DFT results

Within hybrid DFT (HSE06), MgZn2-type YRe2 (after r2SCAN structural relaxation) is found to have a ballistic conductance per unit area across the (0001) plane of 0.568 ×10¹⁵ S/m², a ballistic conductance per unit area across the (10-10) plane of 0.446 ×10¹⁵ S/m², a ballistic conductance per unit area across the (11-20) plane of 0.460 ×10¹⁵ S/m² and a ballistic conductance per unit area across the (10-11) plane of 0.514 ×10¹⁵ S/m².
the gas-phase reaction [V(NMe2)4]2 → 2 V(NMe2)4 was studied in ωB97M-V//PBE0-D3(BJ) (remark: not checked against measurements; a ground state's spin is unsure; the dimer is a loose pair), where its dissociation enthalpy at 298 K equals 20.2 kJ/mol, its Gibbs free energy of reaction at 298 K and 1 bar equals -31 kJ/mol, its Gibbs free energy of reaction at 500 K and 1 bar equals -69 kJ/mol and its Gibbs free energy of reaction at 700 K and 1 bar equals -106 kJ/mol.
Within r²SCAN+rVV10//rev-vdW-DF2, CH2CH(ads) → CH2(ads) + CH(ads) on RuAl(100) with Al termination (remark: the same calculation in rev-vdW-DF2 missed its lab check) is found to have an Ea from the adsorbed reactant of 2.04 eV.
Within DFT (r2SCAN), an O atom (bonded to 3 In and 1 Zn; 2.80 Å from the defect) at an O vacancy (charge +2; the missing O was bonded to 2 In and 1 Zn; nearest metals Zn at 2.1 Å, In at 2.2 Å, In at 2.3 Å, In at 3.3 Å and Zn at 3.5 Å) in amorphous InGaZnO_x (In/Ga/Zn molar ratio 2/1/3) (remark: not checked against measurements; a learned potential made the glass; without the cell's charged background, about 0.2 eV higher per unit of positive charge; with the core hole its sign may differ) is found to have an initial-state O 1s core-level binding energy shift relative to the O average in the defect-free film of 0.07 eV and an initial-state oxygen 1s core-electron binding energy minus that of the same atom without the defect of 0.27 eV.
The band of the O-H stretch of OH bonded to three Zn (3 modes per cell) at the reacting site before the step O-H* + MoO2Cl2 → O-MoO2Cl* + HCl on (0001) facet of hexagonal wurtzite ZnO hydroxylated to 5.6 bridging OH sites per nm² (computational cell 1.1 nm² in area) was studied in r²SCAN+rVV10 (remark: the slab has an unscreened polarization field), where its mean bond length ⟨r⟩ of the stretching bonds equals 0.961 Å and its bond-projected interatomic force constant in Cartesian coordinates equals 50.1 eV/Å².
wurtzite Al0.75Sc0.25N containing 8.33 at.% indium relative to total cations (zero stress, single Al32Sc12In4N48 SQS, monodomain state) was studied in DFT-PBEsol (remark: not checked against measurements), where its piezoelectric coefficient e33 equals 2.14 C/m2, its piezoelectric coefficient e31 equals -0.70 C/m2, its piezoelectric coefficient e15 equals -0.31 C/m2 and its e31,f piezoelectric coefficient of a substrate-clamped film equals -1.85 C/m2.
Within r²SCAN on r²SCAN+rVV10 geometries, a Cl atom (in Cl4Si2; bonded to Si; one of 4 alike) of the adsorbed product of the step O-H* + O-Si(SiCl3)Cl2* → (O)2Si(SiCl3)Cl* + HCl (earlier: Si2Cl6 binds at O-H and loses Cl as HCl; SiCl3 = trichlorosilyl) on amorphous InGaZnO4 surface with OH at an areal density of 6.9 nm⁻² (coverage = 0.86/nm2) (remark: one small patch, and a learned potential made the glass; the surface is metastable, as it has a lower form; the product may have lower forms) is found to have a Bader charge on Cl in the ground state of -0.74 e, a Bader charge on Cl in the core-hole state, including the charge of the hole of 0.03 e, a screening electrons gained by the adsorbate with the core hole (Bader count, which overstates charge transfer) of 0.11 and a range (max − min) of Cl 2p3/2 shifts over like atoms in the initial-state approximation of 0.38 eV.
Within r²SCAN+rVV10, brookite TiO2:Zr (2 Zr_Ti in 8 f.u.) (one quasi-random cell, stress-free, space group Pc) (remark: not checked against measurements; the brookite cell's phonons weren't tested) is found to have a ⟨Zr–X⟩ bond length of 2.076 Å, an effective coordination number (ECoN) of Zr of 5.9, a ⟨Ti–X⟩ bond length of 1.944 Å and an effective coordination number (ECoN) of Ti of 5.6.